Computed values

Al3 Ca10 O50 Si10 Ta3 Ti4 (P$\bar{1}$) by r²SCAN → electron density-of-states effective mass 2.9 m_0, N$_c$ at room temperature 1.2e+20 cm⁻³, spacing of the two lowest CBs 0.02 eV, effective mass (holes) 7.6 m_0, hole DOS mass m$_{dh}$ 7.7 m_0, hole effective density of states (Nv) at room temperature 5.4e+20 cm⁻³
Br2 H1 Sc1 (R3m) by r2SCAN+rVV10 → electron density-of-states effective mass 5.7 m_0, N$_c$ at room temperature 3.4e+20 cm⁻³, spacing of the two lowest CBs 0.16 eV, effective mass (holes) 1.1 m_0, hole DOS mass m$_{dh}$ 1.5 m_0, hole effective density of states (Nv) at room temperature 4.6e+19 cm⁻³
Ba3 Cl10 Pb2 (R$\bar{3}$m) by r2SCAN+rVV10 → electron density-of-states effective mass 4.9 m_0, N$_c$ at room temperature 2.7e+20 cm⁻³, spacing of the two lowest CBs 0.16 eV, effective mass (holes) 3.1 m_0, hole DOS mass m$_{dh}$ 5.4 m_0, hole effective density of states (Nv) at room temperature 3.2e+20 cm⁻³
Cl6 Na1 Np1 Rb1 (P$\bar{3}$1c) by r2SCAN+rVV10 → electron density-of-states effective mass 23 m_0, N$_c$ at room temperature 2.8e+21 cm⁻³, energy separation to the next conduction band of the same spin 0.00 eV, separation between the spin-up and spin-down conduction band minima 0.47 eV, hole DOS mass m$_{dh}$ 21 m_0, hole effective density of states (Nv) at room temperature 2.3e+21 cm⁻³
K3GdI6 (C2) by r2SCAN+rVV10 → electron density-of-states effective mass 26 m_0, N$_c$ at room temperature 3.3e+21 cm⁻³, energy separation to the next conduction band of the same spin 0.04 eV, separation between the spin-up and spin-down conduction band minima 0.89 eV, effective mass (holes) 2.5 m_0, hole DOS mass m$_{dh}$ 2.1 m_0
Co1 F6 Ga1 Tl1 (C2) by r2SCAN+U → electron density-of-states effective mass 30 m_0, N$_c$ at room temperature 4.1e+21 cm⁻³, energy separation to the next conduction band of the same spin 0.57 eV, separation between the spin-up and spin-down conduction band minima 0.44 eV, effective mass (holes) 33 m_0, hole DOS mass m$_{dh}$ 18 m_0
Al1 Ga1 Mg1 Se2 Te2 (C2) by r2SCAN+rVV10 → electron density-of-states effective mass 0.37 m_0, N$_c$ at room temperature 5.6e+18 cm⁻³, spacing of the two lowest CBs 0.63 eV, effective mass (holes) 0.67 m_0, hole DOS mass m$_{dh}$ 1.7 m_0, hole effective density of states (Nv) at room temperature 5.5e+19 cm⁻³
Hf1 Mg6 S8 (Fm$\bar{3}$m) by r²SCAN → electron density-of-states effective mass 4.5 m_0, N$_c$ at room temperature 2.4e+20 cm⁻³, spacing of the two lowest CBs 0.00 eV, effective mass (holes) 1.2 m_0, hole DOS mass m$_{dh}$ 4.4 m_0, hole effective density of states (Nv) at room temperature 2.3e+20 cm⁻³
Cl4 Cr1 F2 Rb2 (Fmmm) by r2SCAN+U+rVV10 → electron density-of-states effective mass 8.9 m_0, N$_c$ at room temperature 6.6e+20 cm⁻³, energy separation to the next conduction band of the same spin 1.49 eV, effective mass (holes) 1.6 m_0, hole DOS mass m$_{dh}$ 2.8 m_0, hole effective density of states (Nv) at room temperature 1.2e+20 cm⁻³
Ba1 O8 Ti1 V2 (C2/m) by r²SCAN → electron density-of-states effective mass 1.6 m_0, N$_c$ at room temperature 4.9e+19 cm⁻³, spacing of the two lowest CBs 0.41 eV, effective mass (holes) 2.9 m_0, hole DOS mass m$_{dh}$ 4.7 m_0, hole effective density of states (Nv) at room temperature 2.5e+20 cm⁻³
Be1 F12 Li6 Zr1 (I4$_1$/amd) by r²SCAN → electron density-of-states effective mass 33 m_0, N$_c$ at room temperature 4.7e+21 cm⁻³, spacing of the two lowest CBs 0.00 eV, effective mass (holes) 16 m_0, hole DOS mass m$_{dh}$ 20 m_0, hole effective density of states (Nv) at room temperature 2.3e+21 cm⁻³
Ca3 P1 Sb1 (Pnma) by r2SCAN+rVV10 → electron density-of-states effective mass 0.87 m_0, N$_c$ at room temperature 2e+19 cm⁻³, spacing of the two lowest CBs 0.13 eV, effective mass (holes) 0.75 m_0, hole DOS mass m$_{dh}$ 0.80 m_0, hole effective density of states (Nv) at room temperature 1.8e+19 cm⁻³
Be3 F9 K1 Ni1 (P$\bar{6}$c2) by r2SCAN+U → electron density-of-states effective mass 48 m_0, N$_c$ at room temperature 8.5e+21 cm⁻³, energy separation to the next conduction band of the same spin 0.00 eV, VB1–VB2 splitting in the spin channel of the VBM 0.00 eV
Cl2 F1 Rb3 (Immm) by r2SCAN+rVV10 → electron density-of-states effective mass 0.45 m_0, N$_c$ at room temperature 7.6e+18 cm⁻³, spacing of the two lowest CBs 1.96 eV, effective mass (holes) 3.2 m_0, hole DOS mass m$_{dh}$ 5.8 m_0, hole effective density of states (Nv) at room temperature 3.5e+20 cm⁻³
P2 S7 Tl2 Y1 (C2/c) by r2SCAN+rVV10 → electron density-of-states effective mass 1.6 m_0, N$_c$ at room temperature 4.9e+19 cm⁻³, spacing of the two lowest CBs 0.00 eV, effective mass (holes) 1.8 m_0, hole DOS mass m$_{dh}$ 2.8 m_0, hole effective density of states (Nv) at room temperature 1.1e+20 cm⁻³
Ga1 H1 P1 Rb1 (P3m1) by r²SCAN → electron density-of-states effective mass 0.20 m_0, N$_c$ at room temperature 2.3e+18 cm⁻³, spacing of the two lowest CBs 1.43 eV, effective mass (holes) 0.76 m_0, hole DOS mass m$_{dh}$ 1.6 m_0, hole effective density of states (Nv) at room temperature 4.9e+19 cm⁻³
Gd1 H1 S1 (P$\bar{6}$m2) by r²SCAN → electron density-of-states effective mass 0.45 m_0, N$_c$ at room temperature 7.5e+18 cm⁻³, energy separation to the next conduction band of the same spin 0.56 eV, effective mass (holes) 0.34 m_0, hole DOS mass m$_{dh}$ 0.43 m_0, hole effective density of states (Nv) at room temperature 7e+18 cm⁻³
F12 Ga3 Rb1 Tl2 (R$\bar{3}$m) by r²SCAN → electron density-of-states effective mass 0.76 m_0, N$_c$ at room temperature 1.7e+19 cm⁻³, spacing of the two lowest CBs 0.85 eV, effective mass (holes) 17 m_0, hole DOS mass m$_{dh}$ 23 m_0, hole effective density of states (Nv) at room temperature 2.7e+21 cm⁻³
orthorhombic perovskite CaVO$_3$ by r2SCAN+U → electron density-of-states effective mass 1.3 m_0, N$_c$ at room temperature 3.7e+19 cm⁻³, energy separation to the next conduction band of the same spin 0.61 eV, effective mass (holes) 4.9 m_0, hole DOS mass m$_{dh}$ 22 m_0, hole effective density of states (Nv) at room temperature 2.7e+21 cm⁻³
In2 Se3 (Imm2) by r2SCAN+rVV10 → electron density-of-states effective mass 0.14 m_0, N$_c$ at room temperature 1.3e+18 cm⁻³, spacing of the two lowest CBs 2.13 eV, effective mass (holes) 0.90 m_0, hole DOS mass m$_{dh}$ 1.7 m_0, hole effective density of states (Nv) at room temperature 5.6e+19 cm⁻³
C$_{10}$H$_9$N$_3$O$_2$ (P$\bar{1}$) by r2SCAN+rVV10 → electron density-of-states effective mass 5.4 m_0, N$_c$ at room temperature 3.1e+20 cm⁻³, spacing of the two lowest CBs 0.04 eV, effective mass (holes) 4.4 m_0, hole DOS mass m$_{dh}$ 5.6 m_0, hole effective density of states (Nv) at room temperature 3.3e+20 cm⁻³
Ag1 Co1 O2 (P6$_3$/mmc) by r2SCAN+U → electron density-of-states effective mass 2.3 m_0, N$_c$ at room temperature 9e+19 cm⁻³, spacing of the two lowest CBs 0.05 eV, effective mass (holes) 3.4 m_0, hole DOS mass m$_{dh}$ 15 m_0, hole effective density of states (Nv) at room temperature 1.5e+21 cm⁻³
Cs1 N1 O1 Ti1 (Pca2$_1$) by r²SCAN → electron density-of-states effective mass 3.9 m_0, N$_c$ at room temperature 2e+20 cm⁻³, spacing of the two lowest CBs 0.31 eV, effective mass (holes) 4.4 m_0, hole DOS mass m$_{dh}$ 8.4 m_0, hole effective density of states (Nv) at room temperature 6.1e+20 cm⁻³
Ag1 Al2 Na1 Te4 (I$\bar{4}$) by r2SCAN+rVV10 → electron density-of-states effective mass 0.19 m_0, N$_c$ at room temperature 2e+18 cm⁻³, spacing of the two lowest CBs 0.41 eV, effective mass (holes) 0.98 m_0, hole DOS mass m$_{dh}$ 1.1 m_0, hole effective density of states (Nv) at room temperature 2.7e+19 cm⁻³
Ag2 In2 S3 Se1 (C2) by r2SCAN+rVV10 → electron density-of-states effective mass 0.12 m_0, N$_c$ at room temperature 1e+18 cm⁻³, spacing of the two lowest CBs 2.14 eV, effective mass (holes) 0.68 m_0, hole DOS mass m$_{dh}$ 0.78 m_0, hole effective density of states (Nv) at room temperature 1.7e+19 cm⁻³
Ge2 O8 Pa1 Sm1 (I$\bar{4}$m2) by r²SCAN → electron density-of-states effective mass 29 m_0, N$_c$ at room temperature 4e+21 cm⁻³, spacing of the two lowest CBs 0.01 eV, effective mass (holes) 1.5 m_0, hole DOS mass m$_{dh}$ 7.5 m_0, hole effective density of states (Nv) at room temperature 5.1e+20 cm⁻³
Cs3 O7 Rb1 V2 (C2/m) by r²SCAN → electron density-of-states effective mass 9.7 m_0, N$_c$ at room temperature 7.6e+20 cm⁻³, spacing of the two lowest CBs 0.00 eV, effective mass (holes) 13 m_0, hole DOS mass m$_{dh}$ 14 m_0, hole effective density of states (Nv) at room temperature 1.3e+21 cm⁻³
Ba2 Co1 La2 O12 Te2 (R$\bar{3}$) by r2SCAN+U → electron density-of-states effective mass 0.96 m_0, N$_c$ at room temperature 2.4e+19 cm⁻³, energy separation to the next conduction band of the same spin 0.30 eV, effective mass (holes) 8.4 m_0, hole DOS mass m$_{dh}$ 8.2 m_0, hole effective density of states (Nv) at room temperature 5.8e+20 cm⁻³
Dy1 Fe1 O6 Te1 (P$\bar{3}$1c) by r2SCAN+U → electron density-of-states effective mass 15 m_0, N$_c$ at room temperature 1.5e+21 cm⁻³, energy separation to the next conduction band of the same spin 0.00 eV, effective mass (holes) 8.5 m_0, hole DOS mass m$_{dh}$ 13 m_0, hole effective density of states (Nv) at room temperature 1.1e+21 cm⁻³
NaOH·4H$_2$O (P2$_1$2$_1$2$_1$) by r2SCAN+rVV10 → electron density-of-states effective mass 0.53 m_0, N$_c$ at room temperature 9.7e+18 cm⁻³, spacing of the two lowest CBs 0.63 eV, effective mass (holes) 19 m_0, hole DOS mass m$_{dh}$ 19 m_0, hole effective density of states (Nv) at room temperature 2.1e+21 cm⁻³
Ce3 Pu1 Rb4 Se8 (R$\bar{3}$m) by r2SCAN+rVV10 → electron density-of-states effective mass 9.1 m_0, N$_c$ at room temperature 6.8e+20 cm⁻³, energy separation to the next conduction band of the same spin 0.00 eV, separation between the spin-up and spin-down conduction band minima 0.63 eV, hole DOS mass m$_{dh}$ 22 m_0, hole effective density of states (Nv) at room temperature 2.6e+21 cm⁻³
Co1 O14 S2 Te2 Y2 (P$\bar{1}$) by r2SCAN+U → electron density-of-states effective mass 7.9 m_0, N$_c$ at room temperature 5.6e+20 cm⁻³, energy separation to the next conduction band of the same spin 0.32 eV, separation between the spin-up and spin-down conduction band minima 0.39 eV, effective mass (holes) 10 m_0, hole DOS mass m$_{dh}$ 6.4 m_0